Computed values

AlMgCsP<sub>2</sub> (C2/m, monoclinic) by HLE17 -> theoretical smallest direct gap 2.347 eV
GaAlS<sub>2</sub>Se (Cm, monoclinic) by r2SCAN meta-GGA -> transverse speed of sound in a polycrystal 2.611 km/s, elastic Debye temperature 303.4 K
CdAg<sub>2</sub>GeSSe<sub>3</sub> (Amm2, orthorhombic) by PET-OMAD-S (machine-learned potential) -> bulk modulus 56 GPa
Be<sub>2</sub>Cd<sub>3</sub>STe<sub>4</sub> (Cm, monoclinic) by r2SCAN+D3(BJ) -> theoretical smallest direct gap 1.665 eV
Fe<sub>3</sub>Mn (Pmma, orthorhombic) by r2SCAN meta-GGA -> density of states within about 0.4 eV of the Fermi level 0.721 states/eV per atom, spin polarisation near the Fermi level 18.15 %, largest spin moment on one atom 2.708 μB
Zn<sub>3</sub>Co (I4/mmm, tetragonal), cell parameters taken from CoNi<sub>3</sub> by DFT (PBEsol) -> magnetic moment 0.0 μB per atom
Rh4Ru5 (I4/mmm) by DFT (PBEsol) -> formation energy 0.0 eV per atom
BiInCu<sub>2</sub> (Pmm2, orthorhombic) by HSE06 hybrid DFT -> volume 20 Å³ per atom
ordered Zr<sub>0.5</sub>Ti<sub>0.5</sub>SeTe (P3m1, trigonal), at 3 GPa by rev-vdW-DF2 -> density of states within about 0.2 eV of the Fermi level 0.386 states/eV per atom
aluminum niobate (Cmcm, orthorhombic) by r2SCAN meta-GGA -> formation energy -3.0 eV per atom
In<sub>4</sub>Cr<sub>2</sub>Ca (I4/mmm, tetragonal) by PBEsol+DMFT (remark: not the ground state) -> largest lasting moment of a d shell in the paramagnet 4.242 μB, largest instantaneous moment of a d shell 4.343 μB
Ag<sub>7</sub>Co (Fm-3m, cubic) by PET-OMat-S (machine-learned potential) (remark: not the ground state) -> shear modulus (Hill average) 24.43 GPa, Young's modulus (Hill average) 67.24 GPa, elastic constant C11 106.9 GPa, elastic constant C12 82.50 GPa, elastic constant C44 38.76 GPa, Poisson's ratio (Hill average) 0.376
arsenic monoselenide (C2/c, monoclinic), at 3 GPa by rev-vdW-DF2 (remark: doubtful) -> electron effective mass 0.40 electron masses
InPd<sub>2</sub>Pt<sub>3</sub> (Fddd, orthorhombic), at 10 GPa by r2SCAN meta-GGA -> volume 15 Å³ per atom
ZrY<sub>4</sub>N<sub>5</sub> (I4/m, tetragonal) by BEEF-vdW -> density of states within about 0.2 eV of the Fermi level 0.152 states/eV per atom
LaSH (P-6m2, hexagonal) by DFT (PBEsol) -> volume 18 Å³ per atom